Calculated properties

crystal	theory	remark	result
anti-K2NiF4-type Ca4Bi2O(001) on monoclinic HfO2(11-1)	r2SCAN+rVV10	-	work of separation 0.73 J/m²; shortest distance across 2.22 Å; interface dipole 0.29 eV
6H-SiC(0001)/Pt2Sn3 interface	r2SCAN with HSE06 band edges	this method failed its lab check	electron barrier 1.38 eV; hole barrier 1.53 eV
Tl3Ti on amorphous Al2O3	DFT-r2SCAN	a learned potential made the glass; this method failed a lab check: effective work function on HfO₂	effective work function 3.900 eV
c-BN(001)/NiP interface	DFT-r2SCAN	-	interface energy 4.12 J/m²